Computed values

compound, system, theory, remark, result
Al(N(CH3)2)Cl2 adsorbed on Al/Cu-terminated η2-CuAl(001) (axes b < c < a), -, rev-vdW-DF2, -, change in zero-point energy upon adsorption 0.03 eV; net adsorbate charge (Bader partitioning of the electron density) -0.42 e; work function change upon adsorption at one adsorbate per 1.23 nm² 0.18 eV; highest-frequency harmonic mode of the adsorbate 3003 cm⁻¹
Ni(EtCp)2 adsorbed on Ni/Si-terminated NiSi(010) (axes b < a < c), -, rev-vdW-DF2, -, change in zero-point energy upon adsorption 0.03 eV; net adsorbate charge (Bader partitioning of the electron density) -1.00 e; work function change upon adsorption at one adsorbate per 1.73 nm² -0.61 eV; highest-frequency harmonic mode of the adsorbate 3152 cm⁻¹
SiI3CH3/Mo5Si3(110) (Si-terminated), -, rev-vdW-DF2, -, change in zero-point energy upon adsorption 0 eV; net adsorbate charge (Bader partitioning of the electron density) 0.01 e; work function change upon adsorption at one adsorbate per 1.01 nm² -0.71 eV; highest-frequency harmonic mode of the adsorbate 3015 cm⁻¹
Al(N(CH3)2)2(dmap) adsorbed on Al-terminated NiAl(100), dmap: 1-dimethylamino-2-propoxide, rev-vdW-DF2, -, change in zero-point energy upon adsorption 0.03 eV; work function change upon adsorption at one adsorbate per 1.49 nm² -1.10 eV; highest-frequency harmonic mode of the adsorbate 3037 cm⁻¹
SiCl3OC(CH3)(CHC(CH3)(O)) adsorbed on Sc/Si-terminated ScSi(010) (axes c < a < b), -, rev-vdW-DF2, "a lower, chelated state may have been missed", change in zero-point energy upon adsorption -0.07 eV; net adsorbate charge (Bader partitioning of the electron density) -1.55 e; work function change upon adsorption at one adsorbate per 1.6 nm² 0.17 eV; highest-frequency harmonic mode of the adsorbate 3040 cm⁻¹
atomic fluorine adsorbed on Al-terminated Ni2Al3(10-11), -, rev-vdW-DF2, -, change in zero-point energy upon adsorption 0.04 eV; net adsorbate charge (Bader partitioning of the electron density) -0.97 e; work function change upon adsorption at one adsorbate per 1.21 nm² 0.09 eV; highest-frequency harmonic mode of the adsorbate 361 cm⁻¹
Rh(EtCp)(chd) adsorbed on Rh(100), "chd: 1,3-cyclohexadiene", rev-vdW-DF2, -, change in zero-point energy upon adsorption -0.12 eV; net adsorbate charge (Bader partitioning of the electron density) 0.11 e; work function change upon adsorption at one adsorbate per 1.82 nm² -1.44 eV; highest-frequency harmonic mode of the adsorbate 3118 cm⁻¹
CH3I adsorbed on Al/Cu-terminated θ-CuAl2(101), -, rev-vdW-DF2, -, change in zero-point energy upon adsorption 0.01 eV; net adsorbate charge (Bader partitioning of the electron density) -0.06 e; work function change upon adsorption at one adsorbate per 1.41 nm² -0.40 eV; highest-frequency harmonic mode of the adsorbate 3108 cm⁻¹
HfCp2Cl2 adsorbed on Si-terminated HfSi(210) (axes b < c < a), -, rev-vdW-DF2, -, change in zero-point energy upon adsorption 0.02 eV; net adsorbate charge (Bader partitioning of the electron density) -0.23 e; work function change upon adsorption at one adsorbate per 2.14 nm² -0.72 eV; highest-frequency harmonic mode of the adsorbate 3172 cm⁻¹
SiHI3 adsorbed on the Co/Si termination of CoSi2(110), -, rev-vdW-DF2, "some starts fell apart, so it may be short-lived", change in zero-point energy upon adsorption 0 eV; net adsorbate charge (Bader partitioning of the electron density) 0.13 e; work function change upon adsorption at one adsorbate per 1.21 nm² -0.89 eV; highest-frequency harmonic mode of the adsorbate 2152 cm⁻¹